scalar-relativistic PBE0 predicts that the Ge–In pair (neutral atoms, isolated) (lowest electronic state found, relative to the separate atoms) (remark: not checked against measurements) has an interaction potential at an internuclear distance of 0.3 Å of 9578.8 eV, an interaction potential at an internuclear distance of 0.35 Å of 6429.1 eV, an interaction potential at an internuclear distance of 0.4 Å of 4530.4 eV, an interaction potential at an internuclear distance of 0.5 Å of 2293.8 eV, an interaction potential at an internuclear distance of 0.6 Å of 1250.7 eV and an interaction potential at an internuclear distance of 0.7 Å of 742.0 eV.
scalar-relativistic CCSD(T) predicts that the Si–Pt pair (neutral atoms, isolated) (lowest electronic state found, relative to the separate atoms) (remark: not checked against measurements; lacks spin-orbit coupling, which matters here) has an interaction potential at an internuclear distance of 1.5 Å of 5.849 eV, an interaction potential at an internuclear distance of 1.6 Å of 0.919 eV, an interaction potential at an internuclear distance of 1.8 Å of -3.991 eV and an interaction potential at an internuclear distance of 2 Å of -5.413 eV.
scalar-relativistic LDA predicts that the N–Mn pair (neutral atoms, isolated) (lowest electronic state found, relative to the separate atoms) (remark: not checked against measurements) has an interaction potential at an internuclear distance of 0.125 Å of 8670.8 eV, an interaction potential at an internuclear distance of 0.15 Å of 6317.3 eV, an interaction potential at an internuclear distance of 0.2 Å of 3618.7 eV, an interaction potential at an internuclear distance of 0.25 Å of 2230.9 eV, an interaction potential at an internuclear distance of 0.3 Å of 1464.8 eV and an interaction potential at an internuclear distance of 0.35 Å of 1014.1 eV.
scalar-relativistic LDA predicts that an isolated pair of neutral F and Tl atoms (lowest electronic state found, relative to the separate atoms) (remark: not checked against measurements; lacks spin-orbit coupling, which matters here) has an interaction potential at an internuclear distance of 1.5 Å of 1.220 eV, an interaction potential at an internuclear distance of 1.6 Å of -2.162 eV and an interaction potential at an internuclear distance of 1.8 Å of -5.357 eV.
scalar-relativistic Hartree-Fock gives an isolated pair of neutral Si and Cr atoms (lowest electronic state found, relative to the separate atoms) (remark: not checked against measurements) an interaction potential at an internuclear distance of 0.45 Å of 962.7 eV, an interaction potential at an internuclear distance of 0.5 Å of 717.3 eV, an interaction potential at an internuclear distance of 0.6 Å of 429.2 eV, an interaction potential at an internuclear distance of 0.7 Å of 272.6 eV, an interaction potential at an internuclear distance of 0.8 Å of 174.6 eV and an interaction potential at an internuclear distance of 0.9 Å of 108.7 eV.
scalar-relativistic LDA predicts that an isolated pair of neutral Sc and In atoms (lowest electronic state found, relative to the separate atoms) (remark: not checked against measurements) has an interaction potential at an internuclear distance of 1.3 Å of 44.97 eV, an interaction potential at an internuclear distance of 1.4 Å of 30.27 eV, an interaction potential at an internuclear distance of 1.5 Å of 20.14 eV, an interaction potential at an internuclear distance of 1.6 Å of 13.30 eV, an interaction potential at an internuclear distance of 1.8 Å of 5.384 eV and an interaction potential at an internuclear distance of 2 Å of 1.579 eV.
scalar-relativistic CCSD(T) gives an isolated pair of neutral O and Sn atoms (lowest electronic state found, relative to the separate atoms) (remark: not checked against measurements) an interaction potential at an internuclear distance of 1.1 Å of 38.08 eV, an interaction potential at an internuclear distance of 1.2 Å of 20.34 eV, an interaction potential at an internuclear distance of 1.3 Å of 9.065 eV, an interaction potential at an internuclear distance of 1.4 Å of 2.151 eV, an interaction potential at an internuclear distance of 1.5 Å of -1.919 eV and an interaction potential at an internuclear distance of 1.6 Å of -4.167 eV.
scalar-relativistic CCSD(T) predicts that the I–Ba pair (neutral atoms, isolated) (lowest electronic state found, relative to the separate atoms) (remark: not checked against measurements) has an interaction potential at an internuclear distance of 1.6 Å of 46.44 eV, an interaction potential at an internuclear distance of 1.8 Å of 23.38 eV, an interaction potential at an internuclear distance of 2 Å of 10.58 eV, an interaction potential at an internuclear distance of 2.2 Å of 3.640 eV, an interaction potential at an internuclear distance of 2.4 Å of -0.098 eV and an interaction potential at an internuclear distance of 2.6 Å of -2.045 eV.
scalar-relativistic PBE0 predicts that the Ba–Pt pair (neutral atoms, isolated) (lowest electronic state found, relative to the separate atoms) (remark: not checked against measurements; lacks spin-orbit coupling, which matters here) has an interaction potential at an internuclear distance of 1.2 Å of 131.6 eV, an interaction potential at an internuclear distance of 1.3 Å of 82.08 eV, an interaction potential at an internuclear distance of 1.4 Å of 50.68 eV, an interaction potential at an internuclear distance of 1.5 Å of 30.51 eV, an interaction potential at an internuclear distance of 1.6 Å of 17.47 eV and an interaction potential at an internuclear distance of 1.8 Å of 3.631 eV.
scalar-relativistic LDA gives the Br–Zr pair (neutral atoms, isolated) (lowest electronic state found, relative to the separate atoms) (remark: not checked against measurements) an interaction potential at an internuclear distance of 0.7 Å of 671.2 eV, an interaction potential at an internuclear distance of 0.8 Å of 416.0 eV, an interaction potential at an internuclear distance of 0.9 Å of 268.7 eV, an interaction potential at an internuclear distance of 1 Å of 176.3 eV, an interaction potential at an internuclear distance of 1.1 Å of 116.8 eV and an interaction potential at an internuclear distance of 1.2 Å of 77.58 eV.
scalar-relativistic CCSD(T) gives an isolated pair of neutral S and Cr atoms (lowest electronic state found, relative to the separate atoms) (remark: not checked against measurements) an interaction potential at an internuclear distance of 0.2 Å of 7415.3 eV, an interaction potential at an internuclear distance of 0.25 Å of 4753.8 eV, an interaction potential at an internuclear distance of 0.3 Å of 3121.8 eV, an interaction potential at an internuclear distance of 0.35 Å of 2120.6 eV, an interaction potential at an internuclear distance of 0.4 Å of 1496.8 eV and an interaction potential at an internuclear distance of 0.45 Å of 1084.8 eV.
scalar-relativistic ωB97M-V gives an isolated pair of neutral Mg and Zn atoms (lowest electronic state found, relative to the separate atoms) (remark: not checked against measurements) an interaction potential at an internuclear distance of 0.2 Å of 6886.3 eV, an interaction potential at an internuclear distance of 0.25 Å of 4388.7 eV, an interaction potential at an internuclear distance of 0.3 Å of 2870.5 eV, an interaction potential at an internuclear distance of 0.35 Å of 1942.2 eV, an interaction potential at an internuclear distance of 0.4 Å of 1357.4 eV and an interaction potential at an internuclear distance of 0.45 Å of 974.5 eV.
scalar-relativistic MP2 predicts that the Kr–Pt pair (neutral atoms, isolated) (lowest electronic state found, relative to the separate atoms) (remark: not checked against measurements; lacks spin-orbit coupling, which matters here) has an interaction potential at an internuclear distance of 1.8 Å of 4.196 eV, an interaction potential at an internuclear distance of 2 Å of 0.738 eV, an interaction potential at an internuclear distance of 2.2 Å of -0.321 eV, an interaction potential at an internuclear distance of 2.4 Å of -0.459 eV and an interaction potential at an internuclear distance of 2.6 Å of -0.315 eV.
scalar-relativistic CCSD(T) gives the Nb–Ir pair (neutral atoms, isolated) (lowest electronic state found, relative to the separate atoms) (remark: not checked against measurements; lacks spin-orbit coupling, which matters here) an interaction potential at an internuclear distance of 1.8 Å of -3.384 eV.
scalar-relativistic r2SCAN predicts that the Mn–I pair (neutral atoms, isolated) (lowest electronic state found, relative to the separate atoms) (remark: not checked against measurements) has an interaction potential at an internuclear distance of 2.2 Å of -2.120 eV.
scalar-relativistic MP2 gives the Sr–Sb pair (neutral atoms, isolated) (lowest electronic state found, relative to the separate atoms) (remark: not checked against measurements) an interaction potential at an internuclear distance of 1.5 Å of 37.67 eV, an interaction potential at an internuclear distance of 1.6 Å of 26.25 eV, an interaction potential at an internuclear distance of 1.8 Å of 12.89 eV, an interaction potential at an internuclear distance of 2 Å of 6.248 eV, an interaction potential at an internuclear distance of 2.2 Å of 2.731 eV and an interaction potential at an internuclear distance of 2.4 Å of 1.074 eV.
scalar-relativistic Hartree-Fock predicts that an isolated pair of neutral Se and W atoms (lowest electronic state found, relative to the separate atoms) (remark: not checked against measurements) has an interaction potential at an internuclear distance of 0.8 Å of 511.8 eV and an interaction potential at an internuclear distance of 0.9 Å of 317.2 eV.
scalar-relativistic CCSD(T) predicts that the Fe–W pair (neutral atoms, isolated) (lowest electronic state found, relative to the separate atoms) (remark: not checked against measurements) has an interaction potential at an internuclear distance of 0.4 Å of 4707.7 eV, an interaction potential at an internuclear distance of 0.45 Å of 3270.9 eV, an interaction potential at an internuclear distance of 0.5 Å of 2337.5 eV, an interaction potential at an internuclear distance of 0.6 Å of 1256.8 eV, an interaction potential at an internuclear distance of 0.7 Å of 683.4 eV and an interaction potential at an internuclear distance of 0.8 Å of 376.7 eV.
scalar-relativistic LDA gives the H–Lu pair (neutral atoms, isolated) (lowest electronic state found, relative to the separate atoms) (remark: not checked against measurements) an interaction potential at an internuclear distance of 0.3 Å of 484.5 eV, an interaction potential at an internuclear distance of 0.35 Å of 330.1 eV, an interaction potential at an internuclear distance of 0.4 Å of 233.3 eV, an interaction potential at an internuclear distance of 0.45 Å of 168.9 eV, an interaction potential at an internuclear distance of 0.5 Å of 124.1 eV and an interaction potential at an internuclear distance of 0.6 Å of 69.42 eV.
scalar-relativistic MP2 predicts that the Y–Sn pair (neutral atoms, isolated) (lowest electronic state found, relative to the separate atoms) (remark: not checked against measurements) has an interaction potential at an internuclear distance of 0.9 Å of 362.5 eV, an interaction potential at an internuclear distance of 1 Å of 233.2 eV, an interaction potential at an internuclear distance of 1.1 Å of 155.1 eV, an interaction potential at an internuclear distance of 1.2 Å of 105.2 eV, an interaction potential at an internuclear distance of 1.3 Å of 71.88 eV and an interaction potential at an internuclear distance of 1.4 Å of 49.16 eV.
scalar-relativistic PBE0 predicts that the Nb–Hf pair (neutral atoms, isolated) (lowest electronic state found, relative to the separate atoms) (remark: not checked against measurements; lacks spin-orbit coupling, which matters here) has an interaction potential at an internuclear distance of 1.1 Å of 129.5 eV, an interaction potential at an internuclear distance of 1.2 Å of 79.59 eV, an interaction potential at an internuclear distance of 1.3 Å of 48.29 eV, an interaction potential at an internuclear distance of 1.4 Å of 28.39 eV, an interaction potential at an internuclear distance of 1.5 Å of 15.89 eV and an interaction potential at an internuclear distance of 1.6 Å of 8.209 eV.
scalar-relativistic MP2 predicts that an isolated pair of neutral H and Bi atoms (lowest electronic state found, relative to the separate atoms) (remark: not checked against measurements) has an interaction potential at an internuclear distance of 0.3 Å of 568.3 eV, an interaction potential at an internuclear distance of 0.35 Å of 395.2 eV, an interaction potential at an internuclear distance of 0.4 Å of 281.6 eV and an interaction potential at an internuclear distance of 0.45 Å of 204.7 eV.
scalar-relativistic Hartree-Fock gives the Ag–Pt pair (neutral atoms, isolated) (lowest electronic state found, relative to the separate atoms) (remark: not checked against measurements; lacks spin-orbit coupling, which matters here) an interaction potential at an internuclear distance of 1.1 Å of 180.6 eV, an interaction potential at an internuclear distance of 1.2 Å of 117.5 eV, an interaction potential at an internuclear distance of 1.3 Å of 77.87 eV, an interaction potential at an internuclear distance of 1.4 Å of 51.31 eV, an interaction potential at an internuclear distance of 1.5 Å of 33.87 eV and an interaction potential at an internuclear distance of 1.6 Å of 22.35 eV.
scalar-relativistic CCSD(T) gives the B–Ni pair (neutral atoms, isolated) (lowest electronic state found, relative to the separate atoms) (remark: not checked against measurements) an interaction potential at an internuclear distance of 0.8 Å of 46.96 eV, an interaction potential at an internuclear distance of 0.9 Å of 25.62 eV, an interaction potential at an internuclear distance of 1 Å of 13.68 eV, an interaction potential at an internuclear distance of 1.1 Å of 6.643 eV, an interaction potential at an internuclear distance of 1.2 Å of 2.411 eV and an interaction potential at an internuclear distance of 1.3 Å of -0.336 eV.